compound, symmetry, system, functional, remark, result
"Ca–Br pair (neutral atoms, isolated)", -, "head-on approach along the lowest potential curve found, at the stated c.m. energy", scalar-relativistic MP2, not checked against measurements, closest-approach distance at 1000 eV 0.540 angstrom
gaseous GeF4(py)⁺, -, "doublet, in loosely held pieces, cation of: tetrafluoro(pyridine)germanium", ωB97X-D3(BJ), -, shortest germanium–fluorine distance 1.684 angstrom; Ge-N internuclear distance 3.659 angstrom
amorphous InGaZnO4, -, "O atom (bonded to 3 In; 2.94 Å from the defect) at an O vacancy (charge +2; the missing O was bonded to 2 In, 1 Ga and 1 Zn; nearest metals In at 2.3 Å, In at 2.3 Å, Zn at 2.5 Å, Ga at 2.9 Å and Ga at 3.2 Å)", HSE06 on r2SCAN geometries, such values missed their lab check; a learned potential made the glass, ¹⁷O QCC (C_Q) 5.59 MHz
"Li–Br pair (neutral atoms, isolated)", -, "lowest state found, E(AB) − E(A) − E(B)", scalar-relativistic PBE0, not checked against measurements, V(r = 0.8 Å) 58.61 eV; V(r = 0.9 Å) 39.43 eV; V(r = 1 Å) 26.90 eV; V(r = 1.1 Å) 17.82 eV; V(r = 1.2 Å) 11.07 eV; V(r = 1.3 Å) 6.141 eV
cubic trimolybdenum silicide (Mo3Si), #223, "(210)-oriented surface, outer planes as cut: Mo/Mo4Si/Mo/Si at depths of 0.0/0.5/1.1/1.6 Å", rev-vdW-DF2, not checked against measurements, surface energy per unit area (at mid-range chemical potentials) 3.2 J m⁻²; surface energy per unit area (Si-poor limit) 3.1 J m⁻²; surface energy per unit area (Si-rich limit) 3.2 J m⁻²
amorphous Al2O3 with 7.2 OH per nm², -, "reaction Mo(CO)6 → Mo(CO)5* + CO at a full inhibitor layer of hexafluoroacetylacetone (enol) (bound by Hhfac + OH* → C5HO2F6* + H2O; 2.7 per nm²), less one molecule per cell,, 1.11 nm² cell", r2SCAN+rVV10, an unconfirmed saddle; one patch of a glass that a learned potential made; the slab has a lower form, Bader partial charge on the reacting O atom in the transition-state structure -1.43 e; Bader partial charge on the reacting Mo atom in the transition-state structure 1.46 e; Bader partial charge on the reacting C atom in the transition-state structure 1.14 e
amorphous ternary oxide containing indium and gallium in a mole ratio of 1 to 1, -, "O atom (bonded to 2 In and 1 Ga; to 2 In and 2 Ga without the defect; 3.12 Å from the defect) at interstitial H (charge -1; as H on metal; nearest metals Ga at 1.7 Å, In at 2.0 Å, In at 2.7 Å, Ga at 3.0 Å and In at 3.6 Å)", r²SCAN, such values missed their lab check; a learned potential made the glass; usually not the lowest form at this charge, ¹⁷O QCC (C_Q) 5.14 MHz; η (EFG) 0.49
triclinic ordered GeSe0.75S0.25, #2, "interstitial aluminum atom (Al(i)), alloy with ordered site occupancies", HSE, this charge state isn't settled, "nearest-neighbour Al–S distance, charge state +3 2.25 angstrom; nearest-neighbour Al–S distance, charge state +1 2.26 angstrom"
pristine Ru(0001), -, "Ga atom (in C2H5Ga; bonded to C, and to 3 Ru of the surface) of reacted GaEt3 (split into C2H5Ga (on Ru) and 2 × C2H5 (on Ru)), adsorbed at a surface density of 0.99 × 10¹⁴ per cm²", r2SCAN ΔSCF on r2SCAN+rVV10 geometries, not checked against measurements; other products may be lower, "core-level Ga 2p3/2 binding-energy shift (relative to Ga bonded to 3 C in gaseous GaEt3, after adding the adsorbate-free surface's work function) -1.79 eV; initial-state part of the Ga 2p3/2 shift (relative to Ga bonded to 3 C in gaseous GaEt3, after adding the adsorbate-free surface's work function) 1.39 eV; final-state (screening) part of the Ga 2p3/2 shift (relative to Ga bonded to 3 C in gaseous GaEt3, after adding the adsorbate-free surface's work function) -3.18 eV"
"magnesium- and tantalum-codoped wurtzite GaN, with 33.3% and 16.7% of cation sites occupied, respectively", -, "zero stress, single Ga24Mg16Ta8N48 SQS, homogeneous polarization switching via the nonpolar h-BN-like phase", r2SCAN+rVV10, this method missed its lab check; real films switch at far lower fields, "Ec,int from the path's maximum slope, forward direction 11.9 MV/cm; backward intrinsic coercive field (maximum-slope estimate from the switching path) 14.4 MV/cm"
a-Al2O3 on a-InGaZnO4, -, "O atom (bonded to 1 H at 0.98 Å, 1 Al at 1.94 Å and 1 Ga at 1.94 Å; bonded to the added H; 0.9 Å into the amorphous InGaZnO4 from the interface) at a Ga vacancy with added 2 H (charge -1; 2.0 Å into the amorphous InGaZnO4 from the interface) in a stack", HSE06 ΔSCF, atoms' shifts narrowly missed their lab check; one small model of the interface; includes a wider rearrangement of the stack; a lower structure may be missing, O 1s chemical shift from the average binding energy in the bulk-like region of the amorphous InGaZnO4 in the absence of the defect 0.69 eV
adsorbed SiHF3 on W(110), -, -, r2SCAN+rVV10//rev-vdW-DF2, "the same calculation in rev-vdW-DF2 missed its lab check on binding energies; some starts fell apart, so it may be short-lived", "G_ads (harmonic), 10 Pa, 200 °C 0.77 eV; G_ads (harmonic), 10 Pa, 300 °C 0.99 eV; G_ads (harmonic), 10 Pa, 400 °C 1.20 eV"